First-principles data

According to rMS-RPBEl, orthorhombic SnHg₅Se₄Te₂ [Pmm2] has a calculated band gap of 0.0 eV. According to HSE06, Hf2ZrGeO8 [C2/m] (remark: doubtful: it includes the strain energy of another functional's geometry) has a heat of formation of -3.1 eV atom⁻¹. At the r²SCAN level, orthorhombic ZrSeTe [I2₁2₁2₁] shows a mean atomic volume of 38 A^3/atom. At the HSE06 level, tetragonal MnCaAsH [P4/nmm] (remark: doubtful: it includes the strain energy of another functional's geometry) shows a heat of formation of -0.4 eV atom⁻¹. According to mBJ, monoclinic magnesium cadmium telluride (MgCd₂Te₃) [Cc] (+1% uniaxial strain along [010]) has a calculated minimum direct band gap of 2.214 eV. At the r2SCAN+D3(BJ) level, tetragonal CuCa₃N₂O [P4/mmm] (+3% uniaxial strain along [001]) shows a mean atomic volume of 15 A^3/atom. At the PBEsol level, tetragonal erbium cobalt carbide (ErCoC) [P4₂/mmc] (+1.6% uniaxial strain along [100]) shows a calculated band gap of 0.0 eV. According to HSE06, MgCd2Sn2O5 [Cm] (on the lattice of MgCd2Zn2O5) has a calculated band gap of 0.0 eV. At the PBEsol level, Sr2Pd4ZnPb3 [P-4m2] (remark: without LO-TO splitting) shows a highest optical phonon frequency at Γ of 181 1/cm. According to PBEsol, orthorhombic intermetallic MoRuCoAl [Pmmm] has a bulk modulus B of 238 GPa. At the HSE12 level, SrPb2SnTe4 [P4/mmm] (+0.75% shear strain between [110] and [001]) shows a calculated band gap of 1.1 eV. At the r2SCAN+D3(BJ) level, trigonal Nb₃TeI₇ [P3m1] (+0.8% uniaxial strain along [11-20]) shows a m_e* of 0.93 m0. According to r²SCAN, orthorhombic intermetallic Fe₇Ni [Pmmm] (-2.25% biaxial strain in the (001) plane, other dimensions held) has a total magnetic moment per atom of 2.4 μ_B/atom. At the HSE06 level, Hf2ZrVN4 [Pmmm] shows a mean density of states in a window of roughly ±0.2 eV centred on E_F of 0.193 states/eV per atom, a spin polarisation of the electronic states near the Fermi level of -15.83 %, a modulus of rigidity (Hill average) of 173.4 GPa, a Young's modulus (Voigt–Reuss–Hill average) of 426.1 GPa, a highest spin moment of any atom of 2.094 μB and a Poisson's ratio ν_H in the Hill approximation of 0.229. According to r2SCAN+rVV10, cubic intermetallic CaMgCo₄ [F4̄3m] (+0.75% uniaxial strain along [001]) has a mean density of states in a window of roughly ±0.2 eV centred on E_F of 0.768 states/eV per atom, a spin polarisation of the electronic states near the Fermi level of -71.87 % and a highest spin moment of any atom of 1.713 μB. According to PBEsol+DMFT, orthorhombic Cr₃CP [Cmcm] has a maximum dynamically screened moment of a d shell in the paramagnetic state of 0.586 μB, a largest instantaneous d-shell moment m_inst of 1.984 μB and a m*/m_band of 1.529.